When Fm-3m NaF(100) on P42/m PdS(101), fit 2 is calculated with r2SCAN+rVV10 with HSE06 band edges, the valence band offset (NaF relative to PdS) is -3.01 eV and the conduction band offset (NaF relative to PdS) is 4.95 eV.
When the Rb2PtCl6(100)/YN(100) heterojunction is calculated with r2SCAN+rVV10 with HSE06 band edges, the valence band offset (Rb2PtCl6 relative to YN) is -1.93 eV and the conduction band offset (Rb2PtCl6 relative to YN) is 0.0165 eV.
We ran r2SCAN+rVV10 with HSE06 band edges on F-43m GaSb(100) on Cmce P(010) and found that its valence band offset (GaSb relative to P) is 0.275 eV and its conduction band offset (GaSb relative to P) is 0.496 eV.
We ran r2SCAN+rVV10 with HSE06 band edges on Fm-3m BaF2(111) on Fm-3m Xe(111) and found that its valence band offset (BaF2 relative to Xe) is -0.886 eV and its conduction band offset (BaF2 relative to Xe) is 0.979 eV.
We ran r2SCAN+rVV10 with HSE06 band edges on the SrS(100)/cubic SrZrO3(100) heterojunction and found that its valence band offset (SrS relative to SrZrO3) is 1.63 eV and its conduction band offset (SrS relative to SrZrO3) is 0.200 eV.
We ran r2SCAN+rVV10 with HSE06 band edges on Fm-3m NaCl(100) on P-43m Cu3VSe4(100) and found that its valence band offset (NaCl relative to Cu3VSe4) is -2.94 eV and its conduction band offset (NaCl relative to Cu3VSe4) is 2.05 eV.
We ran r2SCAN+rVV10 with HSE06 band edges on the cubic CdSe(110)/SiC(110) [F-43m] heterojunction and found that its valence band offset (CdSe relative to SiC) is 0.0539 eV and its conduction band offset (CdSe relative to SiC) is -0.780 eV.
When the KF(100)/SrWO4(001) heterojunction is calculated with r2SCAN+rVV10 with HSE06 band edges, the valence band offset (KF relative to SrWO4) is -1.02 eV and the conduction band offset (KF relative to SrWO4) is 1.43 eV.
We ran r2SCAN+rVV10 with HSE06 band edges on R-3c NdAlO3(11-20) on Pnma YFeO3(100) (remark: 4f levels left out) and found that its valence band offset (NdAlO3 relative to YFeO3) is -0.569 eV and its conduction band offset (NdAlO3 relative to YFeO3) is 1.48 eV.
When the Ar(100)/Lu2O3(100) heterojunction, fit 2 is calculated with r2SCAN+rVV10 with HSE06 band edges, the valence band offset (Ar relative to Lu2O3) is -5.40 eV and the conduction band offset (Ar relative to Lu2O3) is -0.707 eV.
When the TiO2(110) [P4_2/mnm]/zinc-blende BN(110) heterojunction is calculated with r2SCAN+rVV10 with HSE06 band edges, the valence band offset (TiO2 relative to BN) is -0.958 eV and the conduction band offset (TiO2 relative to BN) is -3.38 eV.
When the cubic CdSe(110)/CuInO2(01-12) heterojunction is calculated with r2SCAN+rVV10 with HSE06 band edges, the valence band offset (CdSe relative to CuInO2) is -0.0129 eV and the conduction band offset (CdSe relative to CuInO2) is -0.309 eV.
When the orthorhombic perovskite BaTiO3(100)/ZnCr2O4(100) heterojunction is calculated with r2SCAN+rVV10 with HSE06 band edges, the valence band offset (BaTiO3 relative to ZnCr2O4) is 0.313 eV and the conduction band offset (BaTiO3 relative to ZnCr2O4) is -0.428 eV.
When the TiO2(100) [P4_2/mnm]/monoclinic ZrO2(110) heterojunction is calculated with r2SCAN+rVV10 with HSE06 band edges, the valence band offset (TiO2 relative to ZrO2) is -0.188 eV and the conduction band offset (TiO2 relative to ZrO2) is -2.01 eV.
We ran r2SCAN+rVV10 with HSE06 band edges on the NaCl(100)/AlInAs2(001) [zincblende (100)] heterojunction and found that its valence band offset (NaCl relative to AlInAs2) is -3.42 eV and its conduction band offset (NaCl relative to AlInAs2) is 1.87 eV.
We ran r2SCAN+rVV10 with HSE06 band edges on Fm-3m Ar(110) on C2/c Al2Ge2O7(11-1) and found that its valence band offset (Ar relative to Al2Ge2O7) is -1.77 eV and its conduction band offset (Ar relative to Al2Ge2O7) is 2.99 eV.
We ran r2SCAN+rVV10 with HSE06 band edges on Pnma SrHfO3(010) on Fm-3m PbS(100) and found that its valence band offset (SrHfO3 relative to PbS) is -2.70 eV and its conduction band offset (SrHfO3 relative to PbS) is 2.60 eV.
We ran r2SCAN+rVV10 with HSE06 band edges on P63mc AlN(11-20) on Pcca BiGaO3(001), fit 2 and found that its valence band offset (AlN relative to BiGaO3) is -0.124 eV and its conduction band offset (AlN relative to BiGaO3) is 2.58 eV.
When the Y3TaO7(100)/HfSe3(001) heterojunction is calculated with r2SCAN+rVV10 with HSE06 band edges, the valence band offset (Y3TaO7 relative to HfSe3) is -0.0761 eV and the conduction band offset (Y3TaO7 relative to HfSe3) is 4.16 eV.
When I41/amd TiO2(101) on P-3m1 SnS2(0001) is calculated with r2SCAN+rVV10 with HSE06 band edges, the valence band offset (TiO2 relative to SnS2) is -1.15 eV and the conduction band offset (TiO2 relative to SnS2) is 0.155 eV.
When the NiWO4(010)/MgWO4(010) heterojunction, fit 2 is calculated with r2SCAN+rVV10 with HSE06 band edges, the valence band offset (NiWO4 relative to MgWO4) is 0.762 eV and the conduction band offset (NiWO4 relative to MgWO4) is -0.165 eV.
When the cubic CuI(110)/SrS2(001) heterojunction, fit 3 is calculated with r2SCAN+rVV10 with HSE06 band edges, the valence band offset (CuI relative to SrS2) is 0.788 eV and the conduction band offset (CuI relative to SrS2) is 0.968 eV.
When Fm-3m KI(110) on Pnma ScAlO3(100) is calculated with r2SCAN+rVV10 with HSE06 band edges, the valence band offset (KI relative to ScAlO3) is 1.10 eV and the conduction band offset (KI relative to ScAlO3) is -0.726 eV.
When the NaCl(100)/Zn2SnO4(001) [spinel (100)] heterojunction is calculated with r2SCAN+rVV10 with HSE06 band edges, the valence band offset (NaCl relative to Zn2SnO4) is -0.919 eV and the conduction band offset (NaCl relative to Zn2SnO4) is 2.95 eV.